Al₂Sr₂TlF₁₁ (I4/mmm) by r²SCAN → effective mass of electrons in the (001) plane 0.88 m_e, electron effective mass me* along the c direction 33 m_e
MnZnGeO₄ (Pnma) by r2SCAN+U → Pugh's ductility index (B/G) 2.68, P-wave velocity VP 6.08 km s⁻¹, transverse sound velocity 3.03 km s⁻¹, average acoustic velocity 3.40 km s⁻¹, Debye temp. 446 K, minimal lattice thermal conductivity (k_min) 1.3 W m-1 K-1
Au₄CuMg₂Y (R-3m) by r²SCAN → average volume of yttrium atoms by Bader partitioning 15.5 Å3, average volume of magnesium atoms by Bader partitioning 5.8 Å3, average volume of copper atoms by Bader partitioning 12.4 Å3, average volume of gold atoms by Bader partitioning 27.3 Å3
rock-salt cesium fluoride by r2SCAN with spin–orbit coupling → spin-orbit split-off energy 0.19 eV, SOC-induced valence-band spin splitting 0.00 meV, spin-splitting parameter α of the valence band 0.00 eV Å, conduction-band spin splitting Δc 0.00 meV, SOC-induced spin-splitting parameter α (conduction band) 0.00 eV Å